{"compound": "amorphous InGaZnO₄ with a low mass density of 5.24 g cm⁻³", "system": "In atom (bonded to 6 O; 3.34 Å from the defect) at an O vacancy (charge 0; the missing O was bonded to 2 Ga and 1 Zn; nearest metals Zn at 1.5 Å, Ga at 1.5 Å, Ga at 2.6 Å, In at 3.3 Å and In at 3.8 Å)", "method": "r2SCAN meta-GGA", "remark": "such values missed their lab check, which had only other elements; a learned potential made the glass; includes a lasting rearrangement of the glass", "¹¹⁵In nuclear quadrupole coupling constant (C_Q) [MHz]": -319, "asymmetry η_Q of the quadrupole coupling tensor": 0.57}